DFT results

Compound; Space group; Theory; Remark; Energy of mixing from Pd8Sn3 and Cu8Sn3 in the C2/m structure [meV/atom]
Cu3Pd5Sn3; Cm, #8; HSE06 hybrid DFT; doubtful: the cell and its end members may not have kept one structure; -66.23